Computed values

Calculations on ZnCu3Sc2Mg2 (P-4m2, tetragonal) with DFT-r2SCAN yield a DOS near E_F (about ±0.2 eV) of 0.584 states/eV per atom. Calculations on Cu2Ni (P-3m1, trigonal) with DFT-PBEsol yield a volume per atom of 11 Å³ per atom. With DFT-PBEsol, we obtain for ZnErAsO (R-3m, rhombohedral) a volume per atom of 17 Å³ per atom. With MACE-MPA-0+D3(BJ) (machine-learned potential), we obtain for normal spinel Ga2MgO4 an enthalpy of formation of -2.4 eV/atom. With LMBJ, we obtain for AgPd2S3 (P-3m1, trigonal) a hole conductivity effective mass (directional harmonic mean) of 0.767 m₀. Calculations on Mg7HgO8 (Cmmm) with PET-OMAD-S (machine-learned potential) yield a B_0 of 149 GPa. Calculations on TaV2C (P63/mmc) with DFT-r2SCAN yield a mass density of 9.613 g/cm^3, a mean nearest-neighbour distance of 2.230 angstrom, a lattice constant a of 2.876 angstrom, a lattice parameter c of 14.22 angstrom and a ⟨d_NN⟩ (V site, 3-fold coordination) of 2.015 angstrom. With DFT-PBEsol, we obtain for MgH4O2Cl2 (C2/m, monoclinic) a minimum optical phonon frequency ω_min at the Γ point (imaginary modes negative) of 46.85 1/cm, a direction-averaged optical dielectric constant of 2.607 and an orientationally averaged refractive index in the long-wavelength limit of 1.615. Calculations on ZnK2MgF6 (Fm-3m, cubic) with DFT-HSE06 (remark: doubtful: it includes the strain energy of another functional's geometry) yield an enthalpy of formation of -3.1 eV/atom. With rSCAN, we obtain for CSi3 (P-6m2, hexagonal) (+1.5% equibiaxial strain in (0001)) a DOS near E_F (about ±0.2 eV) of 0.112 states/eV per atom. With MS-PBEl, we obtain for BiBaPO6 (P312, trigonal) a volume per atom of 15 Å³ per atom. Calculations on ZnPdRhLi (F-43m, cubic) with DFT-HSE06 yield a calculated band-gap energy of 0.0 eV.